We ran vdW-DF-cx on In5CP3N [Cm] (remark: doubtful: it includes the strain energy of another functional's geometry) and found that its E_mix (ref. In5CN4 and In5CP4, both I4/m) is 64.08 meV per atom.